Computed values

Crystal, Space group, Method, Result, lab value
LiPO2F2, C2/m, HSE, calculated bandgap energy 7.64 eV, -
Li3TaS4, P-43m, HSE, calculated bandgap energy 4.17 eV, -
K3 O2 P1 S2, Pnma, r2SCAN+rVV10, average volume per atom 22.2 Å^3/atom, -
Pd1 Rb2 Se2, Immm, "r2SCAN, of the electrons alone, at long wavelengths", optical anisotropy Δn 1.002; RI 2.389, -
O1 Sn1, C2/c, optB86b-vdW, total magnetic moment per atom 0.00 μ_B/atom, -
Ag1 Tl1, Pm-3m, r²SCAN, volumetric mass density 11.33 g/cm3; E_hull (compound itself excluded from the hull) 158 meV atom⁻¹; energy of cohesion 2.32 eV atom⁻¹; total DOS at the Fermi energy 0.32 per eV per atom, -
AlB2-type TaB2, -, GGA-PBEsol, E_form -0.72 eV atom⁻¹, "formation enthalpy = -50.2 kcal/mol, or -0.726 eV/atom"
TaOsSb, F-43m, r²SCAN, volumetric mass density 13.78 g/cm3; E_hull (compound itself excluded from the hull) -77 meV atom⁻¹; energy of cohesion 6.49 eV atom⁻¹, -
K2ThMo3O12, C2/c, r²SCAN, total magnetic moment per atom 0.00 μ_B/atom, -
K1 Nb1 Se2, P-6m2, r2SCAN+rVV10, wavenumber of the softest optical phonon 113 cm^-1; highest zone-centre vibrational frequency including the LO shift 309 cm^-1; K vibrational wavenumber (in phase with its own images) 130 cm^-1, -
ThMn2Ge2, I4/mmm, r²SCAN, average volume per atom 18.9 Å^3/atom, -
Ir2 Li3, R-3m, GGA-PBEsol, volumetric mass density 9.68 g/cm3; total DOS at the Fermi energy 0.97 per eV per atom, -
CsScV2O7, R3m, "r2SCAN, of the electrons alone, at long wavelengths", RI 1.847; optical anisotropy Δn 0.007, -
ThRu2P2, I4/mmm, isotropic Eliashberg theory in PBEsol, T_c (isotropic Migdal–Eliashberg) 0.3 K, -
Cl2 Hg1, Pnma, HSE, calculated bandgap energy 4.11 eV, band gap = 4.4 eV
I3 Sb1, P63/mmc, r2SCAN+D4, volumetric mass density 4.24 g/cm3; E_hull (compound itself excluded from the hull) 146 meV atom⁻¹, I3 Sb1 (R-3): density = 4.92 g/cm³ (290 K)